## Cl-terminated Si(001)-(2×1), reaction SiCl2(g) + Cl* → SiCl3* (insertion in a surface bond) at a surface Ge atom next to Ge, 2.36 nm² simulation cell
r2SCAN+rVV10 results
d(Si–Ge) at the TS (bond formed): 2.90 Å
d(Si–Cl) at the TS (bond formed): 2.50 Å
R(Ge-Cl) in the transition-state geometry, bond broken: 2.32 Å
lower bound on the TS imaginary frequency: 93 cm⁻¹